gas-phase reaction Ir(MeCp)(cod) → Ir(MeCp) + cod, cod: 1,5-cyclooctadiene | r2SCAN-D4//PBE0-D3(BJ) (remark: not checked against measurements) | bond dissociation enthalpy at 298 K 493.4 kJ/mol
the gas-phase reaction TaBr5 → TaBr4 + Br | r2SCAN-D4//PBE0-D3(BJ) | bond dissociation enthalpy at 298 K 284.0 kJ/mol
gas-phase reaction ZrMe(OMe)3 → Zr(OMe)3 + Me | CCSD(T)//PBE0-D3(BJ) (remark: not checked against measurements) | bond dissociation enthalpy at 298 K 296.0 kJ/mol
gas-phase reaction Zn(OtBu)2 → Zn(OtBu) + OtBu | ωB97M(2)//PBE0-D3(BJ) (remark: not checked against measurements) | bond dissociation enthalpy at 298 K 367.1 kJ/mol
gas-phase reaction Cu(acac)(C2H4) → Cu(acac) + C2H4, acac: acetylacetonato | PBE0-D3(BJ) (remark: this method missed its lab check) | bond dissociation enthalpy at 298 K 162.0 kJ/mol | reaction entropy at 298 K and 1 bar 162 J/(mol K)
gas-phase reaction SiEt2 → SiEt + Et | r2SCAN-D4//PBE0-D3(BJ) | bond dissociation enthalpy at 298 K 267.1 kJ/mol
the gas-phase reaction Ga(iPr-fmd) → Ga + iPr-fmd, iPr-fmd: N,N'-diisopropylformamidinato | r2SCAN-D4//PBE0-D3(BJ) (remark: not checked against measurements) | bond dissociation enthalpy at 298 K 341.2 kJ/mol
gas-phase reaction AlEt3(NCMe) → AlEt3 + MeCN, NCMe: acetonitrile | PBE0-D3(BJ) (remark: this method missed its lab check) | bond dissociation enthalpy at 298 K 76.2 kJ/mol | reaction entropy at 298 K and 1 bar 142 J/(mol K)
the gas-phase reaction B(iBu)Cl2 → BCl2 + iBu | ωB97M(2)//PBE0-D3(BJ) (remark: not checked against measurements) | bond dissociation enthalpy at 298 K 440.1 kJ/mol
gas-phase reaction ZrF4(AsH3) → ZrF4 + AsH3 | CCSD(T)//PBE0-D3(BJ) (remark: not checked against measurements) | bond dissociation enthalpy at 298 K 29.0 kJ/mol
gas-phase reaction TiMe(OMe)3 → Ti(OMe)3 + Me | PBE0-D3(BJ) | bond dissociation enthalpy at 298 K 232.9 kJ/mol | reaction entropy at 298 K and 1 bar 190 J/(mol K)
gas-phase reaction GeH2(NH2Me) → GeH2 + MeNH2 | ωB97M(2)//PBE0-D3(BJ) (remark: not checked against measurements) | bond dissociation enthalpy at 298 K 111.2 kJ/mol